Computed values

Si2N2O (Cmc21), Al-on-Si substitution paired with a N-on-O antisite, q = 0, S = 1, approximate C1 symmetry by DD-PBE0 on HSE06 geometries (remark: such values missed their lab check; not corrected for spin contamination) => zero-field splitting D (spin-spin part only) 45968 MHz, size of the zero-field splitting E (spin-spin part only) 169 MHz
zincblende BN, Sn diffusing interstitially, path: the lowest for long-range travel, charge +2 by r2SCAN (remark: not checked against measurements) => migration barrier 7.05 eV
BaTiO3 (P4mm), mode I cleavage on (101), tetragonal perovskite structure, cleaved between planes 0.05 Å apart, O-terminated on both sides by r2SCAN (remark: in r2SCAN the structure is unstable, or nearly so, even before it's strained; on a k-mesh that may miss the band edges) => calculated band gap (at a rigid opening of 1.4 Å) 0.70 eV, calculated band gap (at a rigid opening of 1.9 Å) 0.17 eV, calculated band gap (at a rigid opening of 2.6 Å) 0.00 eV, calculated band gap (at a rigid opening of 3.6 Å) 0.00 eV
EtSH adsorbed on 4H-SiC(000-1), with one H on each top C atom, coverage 1.02 per nm², intact by r2SCAN+rVV10 => shortest nonbonded distance from adsorbate H to surface H 2.21 Å
vacuum-separated Hf0.5Zr0.5O2 (101) slab containing 8 cation planes and constructed from the non-centrosymmetric orthorhombic structure (space group Pca2_1), polar axis along c, alternating Hf and Zr planes, 1 HF adsorbed per 37 Å² surface cell on each side by LDA on r2SCAN+rVV10 geometries (remark: not checked against measurements; it may have no barrier to the lower form; sensitive to the arrangement of H; only metastable) => vacuum level at the polarization's positive face minus that at its negative face -2.01 eV
bare Re(0001), ordered monolayer of the carboxylic acid C7H6O2 (R-COOH → RCOO* + ½ H2, R = phenyl), 3.81 molecules per nm², 2 per cell by rev-vdW-DF2 (remark: not checked against measurements) => work function of the uncoated surface 5.28 eV
HfO2 (Pca21), Sr-on-Hf substitution paired with a Ta-on-Hf substitution, charge -2, spin 1/2, about C1 symmetry, nucleus: Hf with 7 O at 2.04 to 2.24 Å, 3.44 Å from the atom with the most spin by r2SCAN on HSE06 geometries (remark: the electron may be partly the host's own) => net spin on the atom (in its Voronoi cell) 0.009 electrons
MoF6 adsorbed on bare bixbyite Y2O3(111), coverage 0.52 per nm², intact by r2SCAN+rVV10 (remark: at best metastable, as a reacted form is lower in r2SCAN+rVV10) => net Bader charge on the adsorbate -0.66 e, vacuum level shift on adsorption 0.75 eV